{"formula": "CaSrSeS₃", "sg": "C2, No. 5", "xc": "DD-r2SCANH with spin-orbit coupling", "minimum direct energy gap less the fundamental gap with the dielectric-dependent hybrid DD-r²SCANH [eV]": 1.06}
{"formula": "RbGaSn2O6", "sg": "C2/m", "xc": "r2SCAN+rVV10", "pressure dependence of the mean index of refraction d⟨n⟩/dP [10⁻³ per GPa]": 1.65, "maximum M_2 (longitudinal acoustic mode) [10⁻¹⁵ s³/kg]": 1.13, "largest Brillouin scattering figure of merit n⁷p²/ρv [10⁻⁹ m² s/kg]": 33.4}
{"formula": "TaLaF₈", "sg": "P-4, No. 81", "xc": "DFT (r2SCAN)", "atomic volume [Å^3/atom]": 12.3}
{"formula": "CuPd₂LiH", "sg": "P4/mmm, No. 123", "xc": "DFT-PBEsol", "smallest principal value of the phonon-limited resistivity tensor at 300 K [micro-ohm cm]": 5.88, "resistivity anisotropy ρ_max/ρ_min": 1.70, "electron-phonon resistivity at 77 K in the Ziman approximation [micro-ohm cm]": 0.79, "temperature coefficient of the phonon-limited resistivity at 300 K [% per K]": 0.50, "τ_Drude(300 K) [fs]": 19.3, "DFT-PBEsol intraband plasma frequency [eV]": 5.60}